Simulation summary

Crystal; Space group; Case; Theory; Remark; Result
restructured a-Si3N4 with NH2 and NH groups after substituting Br for 2.6 NH2 groups per nm²; -; reaction NH2(surface) + HBr(g) → Br(surface) + NH3(g), 1.16 nm² cell; rev-vdW-DF2//r2SCAN+rVV10; "not checked against measurements; its edge-sharing tetrahedra may be unusually reactive; one patch of a glass that a learned potential made"; "coverage-averaged reaction energy, 0 → this coverage -0.35 eV; mean energy of reaction for raising the coverage from 1.7 per nm² to this value -0.18 eV"
gaseous TiCl3(NHtBu); -; -; PBE0-D3(BJ); -; "permanent electric dipole moment 4.00 D; energy of the highest-lying occupied molecular orbital -7.84 eV; computed ΔE_HOMO-LUMO 4.94 eV; zero-point vibrational energy (ZPVE) 373.1 kJ mol⁻¹; standard molar entropy at 298 K 481 J/(mol K); harmonic wavenumber of the strongest infrared band 1238 cm^-1"
m-HfO2 (-111) slab in vacuum (P21/c, 5 cation layers); -; in-plane lattice relaxed, with areas as cut, bare; r2SCAN+rVV10; "not checked against measurements; the k-mesh can miss a band edge"; "IP (average of both sides) 6.89 eV; Eea averaged over the two sides 2.71 eV; computed band-gap energy (counting any surface states) 4.18 eV"
gas-phase dissociative ionization e⁻ + BH2(SiMe3) → BH(SiMe3)⁺ + H + 2 e⁻; -; -; CCSD(T)//ωB97X-D3(BJ); not checked against measurements; 0 K thermochemical threshold energy 11.14 eV
a 5-layer stack of WSe2 in AbA BaB CbC BcB CbC stacking; -; sites lettered from the bottom, anions in capitals; HSE06 on r2SCAN+rVV10 geometries; not checked against measurements; computed band-gap energy 1.61 eV
amorphous Ta2O5 with 4.7 OH per nm²; -; "reaction O-H* + HfCl4 → O-HfCl3* + HCl at a full inhibitor layer of (dimethylamino)trimethylsilane (bound by SiMe3(NMe2) + H* → SiC3H9* + C2H7N; 3.9 per nm²), less one molecule per cell,, 1.27 nm² cell, gas at 10 Pa"; transition-state theory on HSE06-D3(BJ)//r2SCAN+rVV10; "not checked against measurements; one patch of a glass that a learned potential made; the slab has a lower form; with estimated vibrations"; "Arrhenius activation energy of the reaction from the adsorbed state at 250 °C 1.02 eV; log10(k/s⁻¹) from the adsorbed state at 250 °C 3.3; common logarithm of the rate coefficient for the reverse process (per second) at 250 °C 11.7; log10 of the reaction probability at 250 °C -4.8"
amorphous In-Ga-Zn-O (In:Ga:Zn = 3:1:2); -; "In atom (neighbours O at 2.08, 2.10, 2.12, 2.18 and 2.19 Å; nearest metal Zn at 3.04 Å), defect-free, quenched sample 6"; LAK ΔSCF on r2SCAN geometries; "not checked against measurements; a learned potential made the glass"; ΔEB(In 3d) with respect to the pristine-film In average -0.17 eV
bare Mo(110); -; "reaction [C6H5N]H* + TaCl5 → [C6H5N]TaCl4* + HCl at a full inhibitor layer of aniline (bound by aniline → C6H6N* + ½ H2; 2.6 per nm²), 1.54 nm² cell, gas at 10 Pa"; transition-state theory on r2SCAN+rVV10; "not checked against measurements; with estimated vibrations"; "Arrhenius activation energy of the reaction from the adsorbed state at 400 °C 1.26 eV; log10(ν / s⁻¹) of the reaction out of the adsorbed state at 400 °C 13.2; log10(k/s⁻¹) from the adsorbed state at 400 °C 3.8; common logarithm of the rate coefficient for the reverse process (per second) at 400 °C 8.5; Arrhenius activation energy of the gaseous product's desorption step, 400 °C 0.39 eV; log10 of the attempt frequency for desorption of the volatile product in s⁻¹ at 400 °C 15.2"
Ti-substituted Pca2₁ ZrO2, 6.25% of cation sites; -; (001) film at -2% biaxial strain, one quasi-random Zr30Ti2O64 cell; DFT-PBEsol; not checked against measurements; "a lattice parameter 5.144 Å; unit-cell edge b 4.929 Å; c lattice parameter 5.122 Å"
amorphous SiO2 with 4.1 OH/nm²; -; "reaction O-[C4H12NSi]* + Ru(EtCp)(NC4H4) → O-Ru(NC4H4)* + [C4H12NSi]EtCp (Ru(EtCp)(NC4H4) = (ethylcyclopentadienyl)(pyrrolyl)ruthenium) at a full inhibitor layer of bis(dimethylamino)dimethylsilane (bound by SiMe2(NMe2)2 + H* → SiC4H12N* + C2H7N; 2.1 per nm²), 1.45 nm² cell, gas at 10 Pa"; transition-state theory on ωB97M-V//r2SCAN+rVV10; "not checked against measurements; a higher saddle may lie on the way; from a constrained structure, not a true saddle; one patch of a glass that a learned potential made; the slab has a lower form; with estimated vibrations"; "log10(r_net / s⁻¹) per site at 150 °C, competing reactions neglected -40.1; log10(r_net / s⁻¹) per site at 250 °C, competing reactions neglected -32.5; log10(r_net / s⁻¹) per site at 350 °C, competing reactions neglected -27.6"
Cu(CF3C(O)CC(CF3)O)(cod) adsorbed on Cu(111); -; cod: 1,5-cyclooctadiene; rev-vdW-DF2; some starts fell apart, so it may be short-lived; "max. O-C bond length (adsorbate) 1.28 Å; max. C-F bond length (adsorbate) 1.36 Å"
bare Si0.5Ge0.5(100), with buckled dimers (p(2×2)); -; reaction GeH4 → GeH3* + H*, 1.22 nm² cell; HSE06-D3(BJ)//r2SCAN+rVV10; "not checked against measurements; one random arrangement of the alloy"; ΔEr for forming the adsorbed products from the non-interacting reactants -1.84 eV
O adatom on Ir(111) precovered with 5.8 CH per nm²; -; 1.03 nm² cell; rev-vdW-DF2; this method missed its lab check on clean surfaces; "formation energy ΔEf with respect to gaseous H2O and H2 0.94 eV; adsorption energy difference from the bare surface (positive if weaker) 0.49 eV"
a free-standing (110) film of 8 cation layers cut from monoclinic (P21/c) Hf0.5Zr0.5O2; -; Hf and Zr in alternate planes, with 2 H2O taken up on each face per 38 Å² cell; one-shot HSE06 on r2SCAN+rVV10 orbitals and geometries; "not checked against measurements; sensitive to the arrangement of H; the k-mesh can miss a band edge"; average bulk-based EA of the two surfaces 1.03 eV
reaction of Si(NH2)2F-NHSiH3 (SiN cluster model) with liquid water to break the Si-N bond; -; 1 further explicit water, in pure water, an alternative to the lowest path found, associative path; r2SCAN-D4/SMD//B3LYP-D4; "this method missed its lab check; ωB97M-V's Si-N barriers are far below those from measured etch rates"; largest free energy barrier at 25 °C measured from the reactants or any preceding minimum 62.5 kJ mol⁻¹
amorphous SiOC (9 at.% C, no H, modeled as Si42C10O64); -; one H2O molecule, at one cell's bottleneck, in a ring of 7 Si, 2 C and 5 O atoms, centred 1.54 Å from the nearest atom of the undisturbed glass, closest contact H to O 1.69 Å; PBE0-D3(BJ) on r2SCAN+rVV10 geometries; "not checked against measurements; the glass is a bond-switching model; for the intact gas, which may also react with the glass"; "ETS − E_gas for permeation (TS: highest point of the easiest path through the glass, gas: free-gas reference state) 0.82 eV; migration energy Em (deepest site to the peak of the lowest-barrier path across the glass) 1.32 eV"
amorphous InGaZnO4; -; "Ga atom (with a share of the trapped electrons; neighbours O at 1.90, 1.91 and 1.95 Å; nearest metal In at 2.95 Å; 1.38 Å from the defect) at an O vacancy (charge 0; the missing O was bonded to 3 In and 1 Ga; nearest metals Ga at 1.4 Å, In at 1.9 Å, In at 2.2 Å, In at 2.6 Å and Ga at 3.4 Å)"; DFT (r2SCAN); "such values missed their lab check; a learned potential made the glass"; "C_Q (e²qQ/h) of ⁷¹Ga 14.1 MHz; asymmetry parameter η of the electric field gradient tensor 0.28"
high-Σ asymmetric grain boundary in fcc Rh (Σ75, 52.2°, planes (3 -4 0)/(2 -11 10)) with interstitial O; -; site ranked 148 of 164 from the most stable by a learned potential, 0.92 solute atoms per nm²; DFT-PBEsol; not checked against measurements; solute segregation energy with respect to the most stable solute site in bulk Rh (negative for attraction) -0.12 eV
180° domain wall parallel to (21-30) in AlN (wurtzite, P6_3mc); -; an IDB* with a kink every 2½ cells, whose step moves those kinks, at +4% biaxial strain across the polar axis; DFT (r2SCAN); not checked against measurements; "domain wall energy density 226.4 mJ/m²; ΔE‡ for a one-step displacement of the whole domain wall, per wall area 130.8 mJ/m²; polarisation difference between the two domains separated by the wall 232.7 μC cm⁻²"
initially bare Ge(100), with buckled dimers (p(2×2)), after adsorbing 15.6 F per nm²; -; removal of one surface atom as GeF2(g), 1.28 nm² cell; HSE06//r2SCAN+rVV10; "not checked against measurements; a rebuilt layer, which a real surface needn't reach; an upper bound"; removal energy at the easiest site found, with any ligands taken from the surface 1.18 eV
AlRh; #221; free-standing 1.05 nm thick (110) film, 5 atomic layers, with 8 H atoms/nm² adsorbed in an ordered layer on the top face; RPBE on rescaled r2SCAN geometries; not checked against measurements; hydrogen adsorption energy ΔE_ads per adatom (referenced to ½ H2, negative if favorable, without zero-point correction) -0.26 eV
H interstitial in amorphous In-Ga-Zn-O (In:Ga:Zn = 5:1:6); -; 162-atom sample no. 7, Fermi level at the conduction band minimum, against ½H2; DFT (r2SCAN); "a learned potential made the glass; not checked against measurements; the trap may ionise in a larger cell; includes a lasting rearrangement of the glass"; formation energy E_f at the most favorable site for OH with two neighboring trapped electrons at charge -1 -0.01 eV
O vacancy with added Cl near the interface of orthorhombic Hf0.5Zr0.5O2(100) on amorphous SiO2; -; 0.7 Å into the orthorhombic Hf0.5Zr0.5O2 from interface 1; hybrid DFT (HSE06); "one site in one model; shallow levels aren't counted"; "favoured charge state with the Fermi level at the valence band edge of orthorhombic Hf0.5Zr0.5O2 1 e; favored charge state at EF = EC of orthorhombic Hf0.5Zr0.5O2 -1 e"
the aqueous cleavage of the Si-O bond of SiF3-OSiH3 (a cluster model of SiO2) by H3PO4 with H3O⁺; -; 3 further explicit waters, etchant at 1 mol/L, its parts already together, associative path; PBE0-D3(BJ)/SMD//B3LYP-D4; this method missed its lab check; "ΔG(separated reactants → reactant complex) at 25 °C 26.4 kJ mol⁻¹; Gibbs free energy of the first transition state (Si-O bond formation) relative to the separated reactants at 25 °C 37.2 kJ mol⁻¹; Gibbs energy change from the separated reactants to the first intermediate (adduct) at 25 °C 17.6 kJ mol⁻¹; Gibbs free energy change from the isolated reactants to the second transition state (hydrogen transfer) at 25 °C 34.1 kJ mol⁻¹; ΔG(separated reactants → adduct Int2) at 25 °C 33.3 kJ mol⁻¹; free energy of the product complex with respect to the isolated reactants at 25 °C 28.8 kJ mol⁻¹"
D023 ZrAl3; #139; D023 structure; DFT-PBEsol; not checked against measurements; "total Fermi surface area, summed over both spins 16.1 Å⁻²; average Fermi velocity 7.33 ×10⁵ m/s; density of states at the Fermi level 0.255 states/(eV atom)"
Si-Ge oxidation reaction of SiH3-GeH3 (a molecular model of SiGe) with aqueous peroxyacetic acid; -; 3 further explicit waters, etchant at 1 mol/L, one-step oxidation; ωB97M-V/SMD//B3LYP-D4; "this method missed its lab check; ωB97M-V's barriers for Ge and SiGe are far above those from measured etch rates"; "largest free energy barrier at 25 °C measured from the reactants or any preceding minimum 114.9 kJ mol⁻¹; common logarithm of the transition-state theory (TST) rate per bond per second in 1 molar etchant at 25 °C -7.3; log_10 of the second-order transition-state theory rate constant per bond in M⁻¹ s⁻¹ (25 °C, dilute limit) -7.3"
B2H6 on the fully Si–H terminated Si(110) surface; -; coverage 0.80 per nm², intact; RPBE-D3//r2SCAN+rVV10; not checked against measurements; binding energy to the surface (negative if bound) -0.19 eV
Ti(CH3CH(CH3)OH)(CH3CH(CH3)O)2(NH) adsorbed on N/Ti-terminated TiN(100); -; -; RPBE//rev-vdW-DF2; the same calculation in rev-vdW-DF2 missed its lab check; formation energy referenced to solid Ti and gas-phase CH4, H2O, NH3 and H2 5.32 eV
clean (010)-oriented NiSi surface (Pnma convention, b shorter than a and c); -; C atom (bonded to 2 O and C, and to Si of the surface) of intact adsorbed acetic acid, coverage 0.89 per nm²; r2SCAN ΔSCF on r2SCAN+rVV10 geometries; "its lab check passed, but had no case like this; the thin slab distorts; the surface is metastable, as it has a lower form; at best metastable, as a reacted form is lower"; C 1s binding energy (referenced to the Fermi level, calibrated to one measured line) 286.84 eV
tetragonal ZrO2; -; Ce incorporated on the Zr sublattice; DD-RSH-CAM; not checked against measurements; full width at half maximum of the emission band at 300 K for hole capture at charge -1 0.72 eV
gas-phase reaction ReCl5 → ReCl4 + Cl; -; -; a collision-limit estimate on PBE0-D3(BJ); "not checked against measurements; a ground state's spin is unsure"; "log10 of an upper bound on the high-pressure rate constant in s⁻¹ at 200 °C -11.7; log10 of an upper bound on the high-pressure rate constant in s⁻¹ at 300 °C -6.7; log10 of an upper bound on the high-pressure rate constant in s⁻¹ at 400 °C -3.2"
the reaction SiHN(C(CH3)(NCH3))(CH3)* → SiN(C(CH3)(NCH3))(CH3)* + H* on Ru/Si-terminated CsCl-type RuSi(110); -; -; r2SCAN+rVV10//rev-vdW-DF2; the same calculation in rev-vdW-DF2 missed its lab check; forward barrier Ea,fwd, referenced to the adsorbed reactant 1.29 eV